C substituting for O near the a-HfO2/a-In2O3 interface (depth in a-In2O3 = 2.3 Å, relative to interface 1) was studied in HISS (remark: one site in one model; one charge is only metastable; includes a wider rearrangement of the stack; an unsure charge correction; the same calculation in HSE06 missed its lab check), where its E(+6/+4) − E_V, with E_V of amorphous In2O3 equals 4.08 eV.